Calculated properties

[r2SCAN+rVV10] ordered Ba₀.₂₅Sr₀.₇₅S [P4/mmm]: mean Ba on-site force constant = 100 N/m, mean Sr on-site force constant = 76 N/m, mean S on-site force constant = 75 N/m
[DFT-r2SCAN] Sn₂Al₂Ba₃ [Immm]: unscreened plasma frequency = 2.0 eV, RMS Fermi speed = 0.39 ×10⁶ m/s, spin-summed density of states at the Fermi energy = 0.35 per eV per atom, λe-ph = 0.30, λtr = 0.32, phonon energy at which the cumulative transport electron-phonon coupling reaches half its total = 12 meV